Simulation summary

PET-OMat-S (machine-learned potential) predicts that IrPtGeSi(010) [P2_1/m, #11] (7.3 Å slab) has a surface energy of 1.49 J/m2.
PBEsol gives B27 titanium monosilicide(001) (7.4 Å slab) a surface energy of 2.69 J/m2.
MACE-MPA-0 (machine-learned potential) predicts that TiSiGe(100) [Fdd2, #43] (6.1 Å slab) has a surface energy of 1.70 J/m2.
PBEsol gives LiAsSe2(110) [C2/m, #12] (16.2 Å slab) (remark: doubtful: the cells may differ in a second way, such as a distortion that only some of them made, so their differences needn't come from the stated change) a surface energy of 0.13 J/m2.
PBEsol gives a (100)-oriented surface of AgCuPdSn intermetallic [Pmn2_1, #31] (6.8 Å slab) a surface energy of 1.05 J/m2.
EAM (force field) predicts that a (110)-oriented surface of FePt2Ni intermetallic [P4/mmm, #123] (3.8 Å slab) has a surface energy of 2.67 J/m2.
PBEsol predicts that a (010)-oriented surface of molybdenum iron phosphide MoFeP [Pnma, #62] (7.3 Å slab) (remark: doubtful) has a surface energy of 3.19 J/m2.
AM05 predicts that the (10-10) surface of TaN [P-62m] (7.5 Å film) (remark: doubtful: it includes the strain energy of another functional's geometry) has a surface energy of 3.08 J/m2.
PBE gives the (110) surface of NiS [Fm-3m] (13.2 Å film) (remark: doubtful: it includes the strain energy of another functional's geometry) a surface energy of 0.66 J/m2.
PET-OMAD-S (machine-learned potential) predicts that the (110) surface of HfTiN2 [P4/mmm] (8.7 Å film) has a surface energy of 1.34 J/m2.
r²SCAN predicts that the (10-10) surface of Zr2InC MAX phase [P63/mmc] (5.8 Å film) (remark: doubtful: it includes the strain energy of another functional's geometry) has a surface energy of 2.13 J/m2.
EAM (force field) gives the (0001) surface of W2Mo5 [R-3m] (12.7 Å film) a surface energy of 2.73 J/m2.